Calculated properties

YBiAl2S6 (yttrium bismuth aluminum sulfide) (space group Pmn2_1, orthorhombic) / r2SCAN meta-GGA / mean atomic volume 20.4 Å³ per atom
ferrous oxide (space group Ama2, orthorhombic) / r2SCAN+U / D_calc 5.91 g/cm³ / ΔE vs. competing phases 167 meV/atom; vs experimental value: FeO (cubic, Fm-3m): density = 5700 kg/m³ (298 K)